Compound, Space group, Method, Range of the plasma energy ħω_p over all directions (highest minus lowest) [eV]
SrTe2Cl, Cmcm, r2SCAN+rVV10, 7.89
Zr2BCl2, P-3m1, r2SCAN+rVV10, 4.16
YNdSbTe3, Pmm2, r2SCAN+rVV10, 5.44
K3Pd3H7, Pmmm, r2SCAN+rVV10, 5.72